Computed values

Crystal  Symmetry  Functional  Remark  Excess enthalpy over a mechanical mixture of Pnma ZnHfO3 and Pnma ZnSnO3 [meV atom⁻¹]
triclinic SnHf3Zn4O12  P-1  r2SCAN+D3(BJ)  doubtful: it includes the strain energy of another functional's geometry  0.011